GGA-PBEsol predicts that a neutral missing titanium atom (v(Ti)) (11-fold site) in AlTi2 in P6_3/mmc, #194 (36-atom cell) has a density of states N(E) averaged over approximately E_F ± 0.4 eV of 1.120 states/eV per atom.